Within r2SCAN+U+rVV10, monoclinic copper americium bromide CuAmBr6 in C2/m, monoclinic is found to have a density of electronic states at εF of 0.18 per eV per atom.
rhombohedral Sr12RhPd6 intermetallic in R-3, rhombohedral was studied in r²SCAN, where its density of electronic states at εF equals 0.53 per eV per atom.
Within r²SCAN, hexagonal Tc3Pt intermetallic in P63/mmc, hexagonal is found to have a density of electronic states at εF of 0.34 per eV per atom.
orthorhombic uranium manganese boride UMnB4 in Pbam, orthorhombic was studied in r²SCAN, where its density of electronic states at εF equals 0.32 per eV per atom.
Within r²SCAN, orthorhombic rubidium lutetium copper sulfide RbLuCuS3 in Cmcm, orthorhombic is found to have a density of electronic states at εF of 0.55 per eV per atom.
Within r²SCAN, Sc2MnGa5 in I4/mmm is found to have a density of electronic states at εF of 0.41 per eV per atom.
hexagonal Y6PtSn2 intermetallic in P-62m, hexagonal was studied in r²SCAN, where its density of electronic states at εF equals 0.56 per eV per atom.
Mg2Si in Pnma was studied in r²SCAN, where its density of electronic states at εF equals 0.12 per eV per atom.
monoclinic barium aluminum germanide BaAl3Ge2 in C2/m, monoclinic was studied in r²SCAN, where its density of electronic states at εF equals 0.17 per eV per atom.
Ca2InGa in P4/mmm was studied in r²SCAN, where its density of electronic states at εF equals 0.45 per eV per atom.
Within r²SCAN, monoclinic Y3Au3Ga8 intermetallic in C2/m, monoclinic is found to have a density of electronic states at εF of 0.37 per eV per atom.
Within r²SCAN, tetragonal scandium zirconium rhodium boride Sc2ZrRh5B2 in P4/mbm, tetragonal is found to have a density of electronic states at εF of 0.20 per eV per atom.
Within r²SCAN, monoclinic magnesium bismuth nitride Mg3BiN in C2/m, monoclinic is found to have a density of electronic states at εF of 0.19 per eV per atom.
orthorhombic barium nickel zirconium sulfide BaNiZrS3 in Cmcm, orthorhombic was studied in r²SCAN, where its density of electronic states at εF equals 0.13 per eV per atom.
antiperovskite Nd3AlC was studied in r²SCAN, where its density of electronic states at εF equals 0.35 per eV per atom.
hexagonal scandium indium tin nitride Sc4InSnN2 in P-6m2, hexagonal was studied in r²SCAN, where its density of electronic states at εF equals 0.45 per eV per atom.
Within r²SCAN, hexagonal Sc2ZrGa6 intermetallic in P6/mmm, hexagonal is found to have a density of electronic states at εF of 0.31 per eV per atom.
monoclinic Pd3Pt2Au4 intermetallic in C2/m, monoclinic was studied in r²SCAN, where its density of electronic states at εF equals 0.71 per eV per atom.
Within r²SCAN, tetragonal Pd2HfIn intermetallic in P4/mmm, tetragonal is found to have a density of electronic states at εF of 0.48 per eV per atom.
Within r²SCAN, tetragonal Zr3Ru2 intermetallic in P4/mmm, tetragonal is found to have a density of electronic states at εF of 0.38 per eV per atom.
Within r2SCAN+U+rVV10, monoclinic FeIBr5 in C2/c, monoclinic is found to have a density of electronic states at εF of 0.23 per eV per atom.
Within r2SCAN+rVV10, NaBi in P4/mmm is found to have a density of electronic states at εF of 0.32 per eV per atom.
Within r²SCAN, Y2Zn5Ga3 in Ibam is found to have a density of electronic states at εF of 0.31 per eV per atom.
Within r²SCAN, tetragonal tungsten chromium boride WCrB2 in I41md, tetragonal is found to have a density of electronic states at εF of 0.46 per eV per atom.
Within r²SCAN, cubic ScZrMn4 intermetallic in F-43m, cubic is found to have a density of electronic states at εF of 0.69 per eV per atom.
monoclinic MgNiIr2 intermetallic in C2/m, monoclinic was studied in r²SCAN, where its density of electronic states at εF equals 0.84 per eV per atom.
rhombohedral silver nickel selenide AgNiSe2 in R-3m, rhombohedral was studied in r²SCAN, where its density of electronic states at εF equals 0.29 per eV per atom.
monoclinic In2Al intermetallic in C2/c, monoclinic was studied in r²SCAN, where its density of electronic states at εF equals 0.41 per eV per atom.
tetragonal CrZn12 intermetallic in I4/mmm, tetragonal was studied in r²SCAN, where its density of electronic states at εF equals 0.21 per eV per atom.
cubic TaFe4Ir intermetallic in F-43m, cubic was studied in r²SCAN, where its density of electronic states at εF equals 1.06 per eV per atom.
Within r²SCAN, orthorhombic La3Mg4In4 intermetallic in Immm, orthorhombic is found to have a density of electronic states at εF of 0.32 per eV per atom.
Within r²SCAN, Sr2Zn5Si3 in P4mm is found to have a density of electronic states at εF of 0.25 per eV per atom.